PET-OMAD-S (machine-learned potential) run on MgSc2Br6 in #12, neutral V_{Sc} center, supercell size: 27 atoms, reference: pure elements (remark: doubtful: it includes the strain energy of another functional's geometry) finished: energy of formation = 0.61 eV
PBEsol run on HfNb2CN2 in #107, (110) facet, 8.9 Å thick film finished: surface energy γ = 1.67 J/m^2
HSE06 run on beta-CaB2H8 in #84, neutral Li_{i} center, supercell size: 44 atoms, reference: pure elements (remark: doubtful: it includes the strain energy of another functional's geometry) finished: energy of formation = 1.50 eV
optB88-vdW run on Sc4RuCu2Ga in #166, Sn_{Ga} center, on 1 of 4 sublattice sites finished: density of states N(E) averaged over approximately E_F ± 0.4 eV = 0.621 states/eV per atom
r2SCAN run on CaNi4O8 in R-3m, S substituting for Ni (site 1 of 2), 1 in 8 finished: density of states N(E) averaged over approximately E_F ± 0.4 eV = 0.283 states/eV per atom, DOS spin polarization near E_F = 25.11 %, total spin magnetic moment of the cell = 5.678 μB, maximum local spin moment = 1.700 μB
r2SCAN+rVV10 run on Ta4Ir5 in #139, Cu_{Ir} center (next to 6 Ir and 6 Ta), on 1 of 15 sublattice sites finished: density of states N(E) averaged over approximately E_F ± 0.4 eV = 0.621 states/eV per atom
r2SCAN run on Ta3Nb2CN4 in #156, neutral N_{C} center, supercell size: 40 atoms, reference: pure elements finished: energy of formation = -2.12 eV
SevenNet-0 (machine-learned potential) run on CaSn2 in #166, (11-20) facet, 8.8 Å thick film finished: surface energy γ = 0.50 J/m^2
PBEsol run on Ag3O4, (010) film, about 9 Å thick, with C for the outermost O finished: average nearest-neighbor distance ⟨d_NN⟩ = 1.780 angstrom, geometric thickness (center to center of the outermost atoms) = 10.77 angstrom, shortest interatomic distance between a substituted site and the remainder of the film = 1.149 angstrom
r2SCAN run on Ga2AsSb in #1, Sn_{Ga} center (site 4 of 4), on 1 of 16 sublattice sites (remark: doubtful) finished: substitution energy E_sub = 1.28 eV
HSE06 run on Cd8S7Se in #25, neutral V_{S} center (site 1 of 5), periodic cell with 32 atoms finished: theoretical largest energy gap near the Fermi level = 1.897 eV, theoretical gap between the highest occupied and lowest unoccupied levels = 1.897 eV
r2SCAN run on MoAs2 in Cmc21, (010) surface, 11.7 Å film finished: average nearest-neighbor distance ⟨d_NN⟩ = 2.473 angstrom, slab thickness d between the centres of the outermost atoms = 10.71 angstrom, minimum interatomic distance = 2.383 angstrom
HSEsol+SOC run on AgVF6 in #12 (remark: doubtful) finished: directionally averaged hole effective mass (harmonic mean) = 1.722 m_0
r2SCAN run on WNi5PtCu5 in Cm finished: energy of mixing ΔE_mix (reference states: WPt6Cu5 and WNi6Cu5, both in space group Cmmm) = -3.531 meV atom⁻¹
HSEsol run on CaYPt2 in #225 finished: density of states N(E) averaged over approximately E_F ± 0.4 eV = 0.362 states/eV per atom
HSE06 run on CsRbNa4AsP in #5 finished: heat of formation = -0.37 eV/atom